Formula & System & Functional & Remark & Ground-state QTAIM charge of N [e] & Bader charge of N with the core hole (hole charge included) [e] \\
\hline
bare β-Si3N4(0001) & surface N atom (bonded to 2 Si, and to Zr of the adsorbate; 0.3 Å below the adsorbate-free surface's top heavy atom; one of 3 alike) beside intact adsorbed ZrCl4, coverage 0.67 per nm² & r2SCAN on r2SCAN+rVV10 geometries & the surface is metastable, as it has a lower form & -2.12 & -1.64 \\